crystal	system	method	remark	core-level In 3d binding-energy shift (relative to its element's mean in the defect-free film) [eV]
non-crystalline InGaZnO₄	In atom (with a share of the trapped electrons; neighbours O at 2.14, 2.32, 2.46 and 2.47 Å; nearest metal Zn at 3.04 Å; 2.65 Å from the defect) at interstitial H (charge -1; as a hydroxyl; nearest metals Zn at 2.3 Å, Zn at 2.5 Å, Zn at 2.6 Å, In at 2.7 Å and Ga at 3.3 Å)	LAK ΔSCF on r2SCAN geometries	not checked against measurements; a learned potential made the glass; it may ionize in a larger cell; metals trap two of the electrons, and in HSE06 such forms are almost never as stable as charge +1; without the cell's charged background, about 0.2 eV higher per unit of positive charge	-0.74